atomic Cl adsorbed on clean Co(0001), 1.19 adsorbates per nm² | r²SCAN+rVV10 | shortest adsorbate–surface Cl–Co distance 2.33 angstrom